First-principles data

| Formula | Space group | Method | Remark | Result |
|---|---|---|---|---|
| Ag8MnIn7Te12Se3I | P1 | r2SCAN+rVV10 | - | incompressibility 42 GPa |
| NaPrTe2 | R-3m | HSE06 | 4f levels left out | calculated minimum direct band gap 2.70 eV; bandgap calculated with spin–orbit coupling (SOC) 1.43 eV |